First-principles data

When Ni(CH3N(CH2)CH2CH2N(CH3)CH3)Cl2 adsorbed on Al-terminated Ni2Al3(10-11) is calculated with rev-vdW-DF2, the d_Ni–N of the adsorbed species is 2.19 Å and the max. Ni-Cl bond length (adsorbate) is 2.57 Å.